Simulation summary

| Crystal | Space group | Theory | Remark | Result |
|---|---|---|---|---|
| Mo2ZnO4 | No. 227 | r2SCAN+U | - | size of the Mo NMR quadrupolar coupling CQ 0.451 MHz; frequency of the uppermost Mo NQR line 0.132 MHz; oxygen electric field gradient (Vzz) 3.00 ×10²¹ V/m²; (Vxx − Vyy)/Vzz at the O site 0.05; size of the O NMR quadrupolar coupling CQ 1.86 MHz; frequency of the uppermost O NQR line 0.557 MHz |
| PdYBaS3 | No. 63 | r2SCAN | - | centroid of the occupied S 3p PDOS (EF = 0) -2.86 eV |
| eulytine-type bismuth germanate | - | r2SCAN | - | bismuth electric field gradient (Vzz) -43.6 ×10²¹ V/m²; (Vxx − Vyy)/Vzz at the Bi site 0.00; size of the Bi NMR quadrupolar coupling CQ 445 MHz; frequency of the uppermost Bi NQR line 74.2 MHz; germanium electric field gradient (Vzz) 2.48 ×10²¹ V/m²; (Vxx − Vyy)/Vzz at the Ge site 0.00 |
| C16H19ClFN | No. 2 | r2SCAN+rVV10 shifted to the HSE06 gap | - | refractive index extrapolated to infinite wavelength 1.71; high-frequency dielectric constant 2.92; refractive index at 589 nm 1.74; optical anisotropy Δn in the long-wavelength limit 0.193; 589 nm birefringence 0.213; Abbe number 29 |
| TiMnLi4O6 | No. 5 | r2SCAN+U | - | manganese electric field gradient (Vzz) -0.24 ×10²¹ V/m²; (Vxx − Vyy)/Vzz at the Mn site 0.90; size of the Mn NMR quadrupolar coupling CQ 1.95 MHz; frequency of the uppermost Mn NQR line 0.524 MHz; titanium electric field gradient (Vzz) 1.43 ×10²¹ V/m²; (Vxx − Vyy)/Vzz at the Ti site 0.04 |
| CoCs2SiO4 | No. 36 | r2SCAN+U | - | elastic stiffness constant C11 104 GPa; elastic stiffness constant C12 27.0 GPa; elastic stiffness constant C13 21.7 GPa; elastic stiffness constant C22 45.4 GPa; elastic stiffness constant C23 27.5 GPa; elastic stiffness constant C33 69.0 GPa |
| Bi2PtY6 | No. 189 | r2SCAN+rVV10 | - | Fermi-level density of states g(EF) in the presence of SOC 0.56 per eV per atom |
| UScK2Te4 | No. 10 | r2SCAN+rVV10 | - | dNN(Sc–Te) 2.98 Å; dNN(U–Te) 3.15 Å; dNN(K–Te) 3.41 Å |
| ScNiRhZn | F-43m | r2SCAN | - | formation energy -0.6 eV atom⁻¹ |
| Cr4CuGeS8 | No. 216 | r2SCAN | - | volume dependence of the magnetic moment, ∂ln m/∂ln V 0.60; K 84.8 GPa |
| CdCa3Se4 | No. 123 | r2SCAN+rVV10 | - | Cd 4d PDOS per atom integrated over occupied states 10; Cd 4d-band center vs. VBM (occupied states) -7.94 eV; Se 4p PDOS per atom integrated over occupied states 5.4; Se 4p-band center vs. VBM (occupied states) -1.75 eV |
| LaCN2F | No. 11 | HSE06 | - | theoretical band gap 4.2 eV |
| NiLaSi | No. 109 | r2SCAN | - | bare conduction-electron plasma energy Ep 2.73 eV; unscreened plasma energy (minimum over polarisation directions) 2.27 eV; ħω of the lowest plasmon 13.83 eV; −Re(ε)/Im(ε) at a wavelength of 633 nm 0.20; solar absorptivity of the opaque material 45 %; luminous transmittance of a 10 nm thick film 33 % |
| Sn4ZnAg3La2 | No. 115 | r2SCAN | - | Fermi-level density of states g(EF) in the presence of SOC 0.28 per eV per atom |
| MoCoSr2O6 | No. 2 | r2SCAN+U | - | Co 3d PDOS per atom integrated over occupied states 7.1; Co 3d-band center vs. VBM (occupied states) -2.63 eV; Mo 4d PDOS per atom integrated over occupied states 3.3; Mo 4d-band center vs. VBM (occupied states) -5.01 eV; O 2p PDOS per atom integrated over occupied states 5.1; O 2p-band center vs. VBM (occupied states) -2.96 eV |
| FeMnNbGe | No. 216 | r2SCAN | With all its spins parallel, the crystal lies 34 meV per spin above this order in r2SCAN, which is far less than in the model. So its spins don't follow the model, and none of these values can be relied on | site-averaged Mn spin moment (incl. induced contributions) 1.87 μ_B; site-averaged Fe spin moment (incl. induced contributions) 1.63 μ_B |